Calculated properties

compound & system & method & remark & mean effective coordination number (ECoN) of Si & average Si–ligand distance in the first coordination shell [Å] & average Bader charge of Si [e] & average bond vector change in regions remote from the dopants [Å] \\
\hline
free-standing HfO$_{2}$ slab (parent phase: polar orthorhombic Pca21, orientation: (001), cation layers: 6) & polar axis c, 1×2 cell, with 2 × (OH⁻ added on the positive face and H⁺ added on the negative face), doped with 1 Si for Hf per 52 Å² cell, dopants in the middle layers & r2SCAN+rVV10 & not checked against measurements & 4.0 & 1.670 & 3.20 & 0.07 \\